r2SCAN+rVV10 predicts that P4mm PbTiO3(100) on Pn-3m Cu2O(110) has a work of separation of 1.46 J/m².